PET-OMat-S (machine-learned potential) run on CoAg2Al2 [I4mm] finished: mean atomic volume = 15.0 Å³/atom
HSE03 run on (010)-oriented monoclinic ordered Sc0.25In0.25Ga0.5N surface [C2/m], d_slab = 7.8 Å finished: calculated minimum direct band gap = 0.312 eV
DFT (PBEsol) run on tetragonal USbTe [P4/nmm], point defect Hf_U, 1 in every 8 substituted finished: cell parameter a = 4.230 Å, c = 8.804 Å, average nearest-neighbor distance at the 9-coordinate dopant site = 3.071 Å, volumetric strain based on volume per atom = -1.080 %
hybrid DFT (HSE06) run on (100)-oriented orthorhombic Ti2NbB4 surface [Immm], d_slab = 7.6 Å finished: calculated energy band gap = 0.00 eV
DFT (r2SCAN) run on rhombohedral Mg3ZrCu4 [R-3m] finished: cell parameter a = 4.455 Å, c = 21.99 Å
vdW-DF-cx run on tetragonal MoPtNi2 [I4/mmm], neutral point defect V_Mo, 32 atoms per supercell, pure elements as reference (remark: doubtful: it includes the strain energy of another functional's geometry) finished: defect formation enthalpy ΔHf = 1.51 eV
DFT (r2SCAN) run on orthorhombic Y2MnGa8 [Cmmm] finished: mean density of states in a window of roughly ±0.4 eV centred on EF = 0.387 states/eV per atom, spin polarization near the Fermi level = -15.80 %, maximum spin magnetic moment on a single atom = 3.006 Bohr magnetons
PET-OMat-S (machine-learned potential) run on (100)-oriented monoclinic AuAg4In surface [C2/m], d_slab = 4.3 Å finished: surface energy σ = 0.85 J m-2
BEEF-vdW run on TaNb5Ir2 [P-4m2], Hf substituting for Nb (site 2 of 2), 1 in 20 (remark: doubtful: it includes the strain energy of another functional's geometry) finished: substitution energy E_sub = -0.19 eV
PBEsol+DMFT run on (110)-oriented cubic TaNi2Ga surface [Fm-3m], d_slab = 4.2 Å finished: maximum dynamically screened moment of a d shell in the paramagnetic state = 0.035 Bohr magnetons, maximum instantaneous local moment of a d shell = 1.045 Bohr magnetons, effective mass enhancement = 1.118
DFT (PBEsol) run on tetragonal Sr2AlNbO6 [I4/m], point defect Cl_O (site 1 of 2), 1 in every 24 substituted finished: substitution energy E_sub = 4.78 eV
hybrid DFT (HSE06) run on Cd5STe2Se2 [C2/m] finished: calculated energy band gap = 0.00 eV